Calculated properties

Task: estimate the PBEsol result for Na2Li2SSe (R3m, rhombohedral).
Answer: ΔH_f -1.1 eV/atom